DFT results

We ran r²SCAN on Ag2MgSr5 (I4/mcm) and found that its interband ε2 (3 eV) is 2.5 and its interband ε2 (5 eV) is 2.0.

When BiCuIrO6 (Pc) is calculated with HSE, the theoretical band gap is 1.17 eV.